| formula | case | theory | remark | result |
|---|---|---|---|---|
| a shorted capacitor of tetragonal (P4mm) BaTiO3 (001) between Au(001) electrodes | 17 cation planes thick, ending in BaO, fcc Au strained to fit the film, abrupt single-domain model | RPBE on r²SCAN+rVV10 geometries | the same calculation in r2SCAN+rVV10 missed its lab check; includes any change in the interface's bonding | change in the electron barrier on polarization switching (pointing away from the electrode minus toward it) 0.48 eV |
| short-circuited SrRuO3/PbTiO3/SrRuO3 (001) capacitor with a tetragonal P4mm film and SrO-terminated electrodes | 17-cation-layer film, TiO2 termination, biaxial epitaxial strain of -1%, SrRuO3 (cubic perovskite) strained to the film lattice, abrupt monodomain model | PBEsol on r²SCAN+rVV10 geometries | the same calculation in r2SCAN+rVV10 missed its lab check; sensitive to spin; carriers spilled into the film in r2SCAN+rVV10, so barriers and fields reflect a pinned band edge, not the interface; includes any change in the interface's bonding | change in the electron barrier on polarization switching (pointing away from the electrode minus toward it) 1.48 eV |
| a shorted capacitor of polar (Pca21) Hf0.5Zr0.5O2 (001) between Mo(110) electrodes | 8 cation planes thick, ordered alloy, bcc Mo strained to fit the film, abrupt single-domain model, polarization counted from cubic fluorite, with 1/2 O removed and 1/2 F added for each outermost cation at its top interface, at the top electrode | TASK on r²SCAN+rVV10 geometries | the same calculation in r2SCAN+rVV10 missed its lab check; includes any change in the interface's bonding | change in the electron barrier on polarization switching (pointing away from the electrode minus toward it) -0.01 eV |
| ferroelectric orthorhombic (Pca2_1) Hf0.5Zr0.5O2(111) sandwiched between short-circuited Ni(111) electrodes | 6 cation layers, ordered cation arrangement, fcc nickel pseudomorphic to the film, single ferroelectric domain, abrupt junctions, P relative to centrosymmetric cubic fluorite | RPBE on r²SCAN+rVV10 geometries | the same calculation in r2SCAN+rVV10 missed its lab check; includes any change in the interface's bonding | change in the electron barrier on polarization switching (pointing away from the electrode minus toward it) -0.07 eV |
| V(001)/wz-Al0.67Sc0.33N(0001)/V(001) heterostructure under short-circuit conditions | 8 cation planes thick, ordered alloy with zigzag chains of the rarer cation, bcc V strained to fit the film, single domain | PBEsol on r²SCAN+rVV10 geometries | the same calculation in r2SCAN+rVV10 missed its lab check; the electrode is strained by up to 5.4%; an interface reacted; a band edge is near the Fermi level in r2SCAN+rVV10, so carriers may spill into the film; includes any change in the interface's bonding | change in the electron barrier on polarization switching (pointing away from the electrode minus toward it) 0.73 eV |
| Pt(111)/wz-AlN(0001)/Pt(111) heterostructure under short-circuit conditions | 16-cation-layer film, fcc Pt electrodes strained to the film's lattice, monodomain, sharp interfaces | RPBE on r²SCAN+rVV10 geometries | the same calculation in r2SCAN+rVV10 missed its lab check; an electrode reconstructed; includes any change in the interface's bonding | change in the electron barrier on polarization switching (pointing away from the electrode minus toward it) 0.01 eV |
| Mo(110)/wz-Al0.67Sc0.33N(0001)/Mo(110) heterostructure under short-circuit conditions | 8 cation planes thick, ordered alloy with zigzag chains of the rarer cation, bcc Mo strained to fit the film, abrupt single-domain model, with 1 N added for each outermost cation at its top interface, at the top electrode | r²SCAN+rVV10 | this method missed its lab check; an electrode reconstructed; includes any change in the interface's bonding | change in the electron barrier on polarization switching (pointing away from the electrode minus toward it) 0.07 eV; change in the electron barrier on polarization switching (pointing away from the electrode minus toward it, scaled to a thick film) 0.07 eV; effective screening length 0.003 Å |
| ferroelectric Pca2_1 Hf0.5Zr0.5O2(001) film sandwiched between Au(111) electrodes under short-circuit conditions | 8 cation layers, ordered cation arrangement, fcc gold pseudomorphic to the film, single ferroelectric domain, abrupt junctions, P relative to centrosymmetric cubic fluorite | RPBE on r²SCAN+rVV10 geometries | the same calculation in r2SCAN+rVV10 missed its lab check; an electrode reconstructed; includes any change in the interface's bonding | change in the electron barrier on polarization switching (pointing away from the electrode minus toward it) 0.05 eV |
| short-circuited ZrN(111)/ZrO2(001)/ZrN(111) capacitor with a polar Pca2_1 film and Zr-terminated electrodes | NaCl-type ZrN strained onto a film of 8 cation planes, sharp-interface monodomain model, polarization relative to the cubic CaF₂-type structure | PBEsol with a finer k-mesh on r²SCAN+rVV10 geometries | the same calculation in r2SCAN+rVV10 missed its lab check; the electrode is strained by up to 6.2%; a band edge is near the Fermi level in r2SCAN+rVV10, so carriers may spill into the film; includes any change in the interface's bonding | change in the electron barrier on polarization switching (pointing away from the electrode minus toward it) 0.27 eV |
| a shorted capacitor of polar (Pca21) Hf0.5Zr0.5O2 (001) between W(110) electrodes | 8 cation planes thick, ordered alloy, bcc W strained to fit the film, abrupt single-domain model, polarization counted from cubic fluorite, with W in place of all the outermost cations and 1 O added for each outermost cation at its top interface, at the top electrode | LDA on r²SCAN+rVV10 geometries | the same calculation in r2SCAN+rVV10 missed its lab check; includes any change in the interface's bonding | change in the electron barrier on polarization switching (pointing away from the electrode minus toward it) 0.84 eV |
| Al(111)/wz-Al0.67Sc0.33N(0001)/Al(111) heterostructure under short-circuit conditions | single-domain film of 12 cation layers, minority cations ordered in zigzag chains, sharp interfaces, fcc Al electrodes strained to the film lattice | PBEsol on r²SCAN+rVV10 geometries | the same calculation in r2SCAN+rVV10 missed its lab check; an electrode reconstructed; includes any change in the interface's bonding | change in the electron barrier on polarization switching (pointing away from the electrode minus toward it) -0.17 eV |
| a shorted capacitor of tetragonal (P4mm) PbZr0.5Ti0.5O3 (001) between SrO-ended SrRuO3(001) electrodes | 17 cation planes thick, ending in (Zr,Ti)O2, ordered alloy, cubic perovskite SrRuO3 strained to fit the film, abrupt single-domain model | LDA on r²SCAN+rVV10 geometries | the same calculation in r2SCAN+rVV10 missed its lab check; sensitive to spin; a band edge is near the Fermi level in r2SCAN+rVV10, so carriers may spill into the film; includes any change in the interface's bonding | change in the electron barrier on polarization switching (pointing away from the electrode minus toward it) 1.82 eV |
| short-circuited capacitor of tetragonal P4mm BaTiO3(001) with Ru-terminated RuAl(001) electrodes | 17 cation layers, TiO2-terminated, CsCl-type RuAl strained to match the film, abrupt interfaces, single domain | LDA on r²SCAN+rVV10 geometries | the same calculation in r2SCAN+rVV10 missed its lab check; the electrode is strained by up to 5.9%; carriers spilled into the film in r2SCAN+rVV10, so barriers and fields reflect a pinned band edge, not the interface; includes any change in the interface's bonding | change in the electron barrier on polarization switching (pointing away from the electrode minus toward it) 0.60 eV |
| wurtzite AlN(0001) slab between two VN(110) contacts held at equal potential | 8 cation layers thick, rock-salt VN strained to match the film, abrupt interfaces, single domain | LDA on r²SCAN+rVV10 geometries | the same calculation in r2SCAN+rVV10 missed its lab check; the electrode is strained by up to 7.3%; an electrode reconstructed; includes any change in the interface's bonding | change in the electron barrier on polarization switching (pointing away from the electrode minus toward it) 0.46 eV |
| ferroelectric Pca2_1 HfO2(001) film sandwiched between Au(111) electrodes under short-circuit conditions | 8 cation layers thick, fcc Au strained to match the film, abrupt interfaces, single domain, polarization referenced to cubic fluorite | PBEsol with a finer k-mesh on r²SCAN+rVV10 geometries | the same calculation in r2SCAN+rVV10 missed its lab check; an electrode reconstructed; includes any change in the interface's bonding | change in the electron barrier on polarization switching (pointing away from the electrode minus toward it) 0.00 eV |
| a shorted capacitor of wurtzite Al0.67Sc0.33N (0001) between Pt(111) electrodes | 8 cation planes thick, ordered alloy with zigzag chains of the rarer cation, fcc Pt strained to fit the film, abrupt single-domain model | r²SCAN+rVV10 | this method missed its lab check; includes any change in the interface's bonding | change in the electron barrier on polarization switching (pointing away from the electrode minus toward it) -0.35 eV; change in the electron barrier on polarization switching (pointing away from the electrode minus toward it, scaled to a thick film) -0.34 eV; effective screening length -0.014 Å |